A 2D sheet of W2MoS6 (Cm, monoclinic) (1 layer) was studied in rev-vdW-DF2, where its conduction band minimum below the vacuum level equals 4.24 eV.

Within SCAN+rVV10, TiAlO3 (Pnma, orthorhombic) (remark: doubtful: so small a gap may close between the k-points) is found to have a theoretical energy gap of 0.09 eV.

Within LDA, I_Te in Sc7Te (Cmcm, orthorhombic) (1 in 4) is found to have a DOS within ~0.4 eV of E_F of 1.357 states/eV per atom.

a (110)-oriented SrCa3Ge2 surface (Pmc2_1, orthorhombic) (8.5 Å film) was studied in PBEsol, where its conduction band minimum below the vacuum level equals 2.39 eV.

As_Ge in Y4SiGeS2 (I-4m2, tetragonal) (1 in 4) was studied in HSEsol, where its DOS within ~0.4 eV of E_F equals 0.124 states/eV per atom.

The (11-20) surface of MgZn3Te4 (P3m1) (6.5 Å film) was studied in r2SCAN+rVV10, where its conduction band minimum below the vacuum level equals 3.29 eV.

Within PBEsol, MgPb2Sn2Te5 (Cm, monoclinic) is found to have a volume of 31.0 Å³ per atom.

Within MACE-MPA-0 (machine-learned potential), In3GaP2Sb2 (P3m1, trigonal) is found to have a ΔE_f of -0.16 eV/atom.